Computed values

hexagonal La2O3, pair made of a Ge-for-La substitution and a native O interstitial, charge 0, spin 1/2, about C1 symmetry, nucleus: La with 7 O at 2.36 to 2.72 Å, 2.49 Å from the atom with the most spin
functional: HSE06 hybrid DFT
remark: this charge is never the stable one; the isotropic part lacks core polarization
isotropic ¹³⁹La hyperfine coupling a: 69.4 MHz
axial ¹³⁹La hyperfine coupling b (A∥ = a + 2b): 27.7 MHz